(100)-oriented tetragonal Pd$_4$Sr$_2$As$_3$ surface [I-4m2], 4.3 Å slab
functional: SCAN+rVV10
remark: doubtful: it includes the strain energy of another functional's geometry
surface energy: 1.20 J/m^2

(010)-oriented triclinic Mo$_2$W$_2$Ta$_3$ surface [P-1], 11.9 Å slab
functional: MACE-MPA-0 (machine-learned potential)
surface energy: 3.22 J/m^2

(010)-oriented orthorhombic Ti$_2$Zr$_3$N$_5$ surface [Immm], 6.7 Å slab
functional: SOGGA
remark: doubtful: it includes the strain energy of another functional's geometry
surface energy: 1.57 J/m^2

(110)-oriented cubic Au$_2$ScMg surface [Fm-3m], 7.0 Å slab
functional: HSE06
remark: doubtful: it includes the strain energy of another functional's geometry
surface energy: 1.09 J/m^2

MgTi2Pt2 [P4/mbm], (100) surface, 11.3 Å film
functional: HSE12s
remark: doubtful: it includes the strain energy of another functional's geometry
surface energy: 2.28 J/m^2

(001)-oriented tetragonal Nb$_2$Ti$_3$C$_2$N$_3$ surface [I4/mmm], 10.8 Å slab
functional: PBEsol
surface energy: 2.05 J/m^2

(100)-oriented tetragonal Ga$_2$Co$_2$Sr surface [I4/mmm], 4.1 Å slab
functional: PBEsol
surface energy: 1.23 J/m^2

(001)-oriented tetragonal CuAu$_2$ surface [I4/mmm], 5.7 Å slab
functional: HSE06
remark: doubtful: it includes the strain energy of another functional's geometry
surface energy: 0.77 J/m^2

ScCoC2 [P4/nmm], (100) surface, 15.0 Å film
functional: LDA
remark: doubtful: it includes the strain energy of another functional's geometry
surface energy: 2.63 J/m^2

Y3PSb2 [I4/mmm], (110) surface, 11.9 Å film
functional: MACE-MPA-0 (machine-learned potential)
surface energy: 0.53 J/m^2

(010)-oriented orthorhombic PtRhGe$_2$ surface [Pmn2$_1$], 16.6 Å slab
functional: r2SCAN
surface energy: 2.03 J/m^2

Nb5AlSn2 [I4/mcm], (101) surface, 4.6 Å film
functional: PBEsol
surface energy: 1.89 J/m^2